{"formula": "CIN", "sg": "P4/nmm, no. 129", "case": "keeping the CBrN lattice", "xc": "r²SCAN+D3(BJ)", "directionally averaged hole effective mass (harmonic mean) [m0]": 1.099}